Crystal & Symmetry & Functional & Result \\
\hline
Sr2CoN2 & I4/mmm & r²SCAN & mass per unit volume 4.70 g/cm^3; energy above the convex hull of competing phases -11 meV per atom; cohesive energy Ec 4.26 eV/atom \\
TcRhGeAs & P21/m & GGA-PBEsol & ΔEf -0.38 eV/atom \\